Computed values

Crystal & Symmetry & Theory & Remark & E_mix (ref. SrTaNO2 and BaTaNO2, both P4mm) [meV/atom] \\
\hline
BaSrTa2N2O4 & I4mm & RPA@r²SCAN & doubtful: the cell and its end members may not have kept one structure & 2.663 \\